DFT results

compound & space group & system & functional & result \\
\hline
CoGaTaS$_{5}$ & P2$_{1}$/m, #11 & - & r2SCAN+rVV10 & volume 19.0 Å³ per atom \\
InIrO & P-1 & - & r²SCAN & volume 14.6 Å³ per atom \\
Zr3Ti3Cr6Ge5Si & P-62m & (10-11) surface & r²SCAN & specific surface energy 1.93 J m-2 \\
Li$_{2}$YFe$_{3}$Te$_{6}$ & P-31m, #162 & - & r²SCAN & magnetic moment per atom 0.00 Bohr magnetons per atom \\
C3H & R-3m & - & r2SCAN+rVV10 & volume 6.0 Å³ per atom \\
Sc$_{5}$C$_{2}$ & P-3m1, #164 & - & r²SCAN & calculated bandgap energy 0.00 eV \\
Na2Mn(SO4)2·2H2O & P21/c & - & r2SCAN+U & calculated direct gap E$_{g}$^dir 4.88 eV \\
MnCuZnP$_{2}$ & P1, #1 & - & r2SCAN+rVV10 & maximum local moment m$_{max}$ 3.03 μ_B; magnetisation μ$_{0M}$ 0.00 T; Fermi-level spin polarization magnitude 0.00 %; energy change from FM to the most stable non-FM ordering -20 meV per magnetic atom \\
BeMnO2 & P41212 & - & r2SCAN+U & formation energy per atom -2.44 eV atom⁻¹ \\
Mn$_{2}$FeS$_{3}$ & P4/nmm, #129 & (001) surface plane & PBEsol & specific surface energy 0.09 J m-2 \\
Ga$_{2}$Ge & Cmce, #64 & - & r²SCAN & magnetic moment per atom 0.00 Bohr magnetons per atom \\
Te$_{3}$SeO$_{12}$ & R-3, #148 & - & r2SCAN+rVV10 & shear modulus G 125 GPa; modulus of elasticity 282 GPa \\